DFT results

TiRhPtAu in I-4m2 by r²SCAN → density of states within about 0.4 eV of the Fermi energy 0.541 states/eV per atom
ScIrGa in Pnma by LDA → density of states within about 0.4 eV of the Fermi energy 0.538 states/eV per atom